ωB97M-V/SMD//B3LYP-D4 run on H2O2 + Si(OH)4 → H2O + Si(OH)3(OOH) (in water), in pure water, 1 M undissociated molecules, continuum solvation only (remark: checked against only a few measurements) finished: Gibbs energy of reaction at 25 °C = 23.8 kJ/mol, electronic energy of reaction = 14.8 kJ/mol
DD-r2SCAN run on HfZrO4 [Pc], W on Hf's site, net spin 1 μB at charge -5 and 0 μB at charge -6 (remark: one charge is never the lowest (negative U); the same atoms are lower as another defect; a lower electronic state was found; an unsure charge correction; the host also self-traps holes; such values missed their lab check) finished: emission width at 0 K (hole capture at charge -6) = 0.43 eV
PBEsol ΔSCF on r2SCAN+rVV10 geometries run on bare Si(100), with buckled dimers (p(2×2)), surface Si atom (bonded to 3 Si, and to Mg of the adsorbate; level with the adsorbate-free surface's top heavy atom; one of 2 alike) beside intact adsorbed MgCp2, coverage 0.85 per nm² (remark: its lab check passed, but had no case like this; partly dissociated, with a bond stretched by over 18%) finished: core-level Si 2p3/2 binding energy (from the vacuum level of the adsorbate-free surface, calibrated to one measured line) = 103.98 eV, core-level Si 2p3/2 binding-energy shift (relative to the substrate's own line) = -0.36 eV
ωB97M-V//r2SCAN+rVV10 run on fluorinated m-HfO2(-111) (18.3 F/nm²) with adsorbed MoF6, 0.76 intact molecules per nm² (remark: not checked against measurements; the surface is metastable, as it has a lower form; a bond of the surface opens) finished: adsorption energy (negative if bound) = -0.51 eV
GGA-PBEsol run on isolated iridium adatom on a two-layer pseudomorphic iridium film on the (111) surface of rhodium (remark: not checked against measurements; functionals disagree on its spin; the added element's arrangement is assumed) finished: hopping diffusion barrier in the easiest direction = 0.324 eV
r²SCAN run on Ti at the grain boundary of a Σ3 (110) twist bicrystal of bcc Mo, substitutional at Mo site, 4.75 solute atoms/nm² (remark: the solute's site lies off the boundary plane; the solute changed the boundary's structure) finished: shortest Ti-Mo distance = 2.71 Å, shortest Ti-Ti distance = 2.73 Å, Bader charge of the Ti solute = 1.09 e, expansion normal to the boundary, relative to the clean one = 0.00 Å
transition-state theory with Eckart tunneling on PW6B95-D3(BJ)//ωB97X-D3(BJ) run on the gas-phase ligand exchange SiH2Cl2 + Zn(C2H5)2 → SiH2ClCH2CH3 + Zn(C2H5)Cl (remark: not checked against measurements) finished: log10 of the rate constant in cm³ molecule⁻¹ s⁻¹ (100 °C, high-pressure limit) = -25.3, log10 of the rate constant in cm³ molecule⁻¹ s⁻¹ (200 °C, high-pressure limit) = -23.2, log10 of the rate constant in cm³ molecule⁻¹ s⁻¹ (300 °C, high-pressure limit) = -21.8, log10 of the rate constant in cm³ molecule⁻¹ s⁻¹ (400 °C, high-pressure limit) = -20.8
PBE0-D3(BJ)//ωB97X-D3(BJ) run on gas-phase reaction e + ClO3F → ClO2F + O⁺ + 2e (remark: not checked against measurements) finished: thermochemical threshold energy at 0 K = 16.06 eV
HISS run on interstitial O2 molecule in a-InGaO with In:Ga = 1:1, E_F at CBM, vs. O2(g), site bordering a void, molecular O2 with S = 1 for q = 0, one O without metal bonds, the other with O–In bond length 2.44 Å (remark: a learned potential made the glass; not checked against measurements, and a related check on crystals missed; without dispersion; one site in one model) finished: formation energy (charge 0) = 1.30 eV, formation energy (charge -1) = -0.39 eV, formation energy (charge -2) = -1.17 eV
r2SCAN+rVV10 run on methylated amorphous SiO2 (a model of SiOCH), with 2.8 Si-CH3 and 1.4 OH per nm², reaction Ru(tmm)(CO)3 → Ru(tmm)(CO)2* + CO (Ru(tmm)(CO)3 = tricarbonyl(trimethylenemethane)ruthenium) at a full inhibitor layer of tris(dimethylamino)(methyl)silane (bound by SiMe(NMe2)3 + H* → SiC5H15N2* + C2H7N; 0.7 per nm²), 1.45 nm² cell (remark: one patch of a glass that a learned potential made; the slab may have a lower form) finished: reacting Ru-O distance at the transition state = 2.88 Å, reacting Ru-C distance at the transition state = 3.06 Å
r²SCAN run on tetragonal In [I4/mmm], body-centred tetragonal structure, in tension along [001], other stresses relaxed (remark: in r2SCAN the structure is unstable, or nearly so, even before it's strained) finished: transverse strain (perpendicular to the load and to [100], at 45% tensile strain) = -7.1 %, transverse strain (perpendicular to the load and to [100], at 47.5% tensile strain) = -7.1 %, transverse strain (perpendicular to the load and to [100], at 50% tensile strain) = -7.2 %
ωB97M-V//ωB97X-D3(BJ) run on the gas-phase dissociative electron attachment e⁻ + GaBrI → GaI + Br⁻ (remark: not checked against measurements) finished: thermochemical threshold energy at 0 K = -1.68 eV